Computed values

compound; symmetry; system; expt.; method; remark; surface energy [J/m2]
dimolybdenum carbide; Pbcn; (001) surface, t_film = 5.2 Å; -; DFT-PBE; doubtful: it includes the strain energy of another functional's geometry; 3.3
As₃GaIn₂; Imm2; (100) surface, t_film = 4.3 Å; -; PET-MAD-S 1.6+D3(BJ) (machine-learned potential); -; 0.6
LaNiSi₂; Cmcm; (001) surface, t_film = 8.2 Å; -; DFT (r2SCAN); -; 1.4
AgW₃; Pm3̄m; (111) surface, t_film = 4.6 Å; -; EAM (force field); -; 1.8
As₂GaIn₂Sb; P3m1; (112̄0) surface, t_film = 6.5 Å; -; PET-OMat-S (machine-learned potential); -; 0.4
CoCs₃F₆; Fm3̄m; (110) surface, t_film = 6.8 Å; -; DFT (r2SCAN); "not the ground state; doubtful: it includes the strain energy of another functional's geometry"; 0.1
rutile vanadium dioxide; -; (100) surface, t_film = 13.6 Å; -; DFT (LDA); -; 1.0
alumina; Pnnm; (010) surface, t_film = 9.7 Å; Al2O3 (phase not stated): mean surface energy = 0.9 J/m²; DFT (r2SCAN); doubtful: it includes the strain energy of another functional's geometry; 1.8
Tc; Fm-3m; (001) surface, 11.6 Å film; -; MACE-MPA-0 (machine-learned potential); -; 2.6
gallium antimonide; I4̄m2; (100) surface, t_film = 16.6 Å; -; PET-MAD-S 1.6 (machine-learned potential); -; 0.4
ordered HgSe₀.₅Te₀.₅; R3m; (112̄0) surface, t_film = 9.1 Å; -; DFT-PBE; -; 0.1
scandium aluminate; R3c; (112̄0) surface, t_film = 7.5 Å; -; rigid-ion Morse (force field); -; 2.1